At the r2SCAN level, diffusion of the pair of substitutional Zn and a vacancy on Si sites along the (211) twin boundary in C11b MoSi2 (remark: not checked against measurements; may be too low, as the bulk's cell is small) shows a defect segregation energy, E_seg, from the MoSi2 bulk to the boundary (negative for attraction) of -2.48 eV.